Calculated properties

HfIrAu (#63); r²SCAN; mean atomic volume: 17.7 Å³/atom
Fe2Ga2O5 (P-3m1); rVV10; calculated band-gap energy: 0.00 eV
Fe<sub>2</sub>Co<sub>3</sub>PtNi<sub>2</sub> (#65); LDA; Poisson's ratio (Voigt–Reuss–Hill average): 0.299; polycrystalline longitudinal elastic wave velocity v<sub>l</sub>: 5.987 km/s; transverse sound velocity v<sub>t</sub> of the polycrystalline aggregate: 3.207 km/s; elastic Debye temperature θ<sub>D</sub>: 481.2 K
TiNbAl<sub>6</sub> (#67), at 8 GPa; r²SCAN (remark: doubtful); refractive index n (λ = 589 nm): 4.609
Al4Ti3C6 (R-3m); PBEsol; D(E) averaged from about 0.4 eV below to about 0.4 eV above E<sub>F</sub>: 0.172 states/eV per atom
Rh2Al3In3 (Pmc21), at 6 GPa; v2-sregTM; D(E) averaged from about 0.4 eV below to about 0.4 eV above E<sub>F</sub>: 0.347 states/eV per atom
Na6CrFeSi2C2O14 (Pm), +2.25% shear strain between [010] and [100]; HSE06 (remark: not the ground state); calculated band-gap energy: 3.66 eV
As<sub>2</sub>S<sub>2</sub>Se (#160), +1% biaxial strain in (0001), no Poisson relaxation; HSE06+D3; calculated direct band gap: 1.236 eV; harmonic mean of the directional hole effective masses: 0.509 mₑ; strain energy per atom: 2.057 meV/atom; average of the two in-plane principal stresses (tension taken as positive): 1.587 GPa